When orthorhombic cobalt ditelluride (Pnnm) is calculated with DFT (PBE), the largest atomic magnetic moment is 0.37 μ_B, the volume magnetization μ0M is 0.07 T, the modulus of the electron spin polarization P(EF) is 12 % and the ferromagnetic stabilization energy relative to the lowest competing magnetic order is 3 meV per magnetic atom.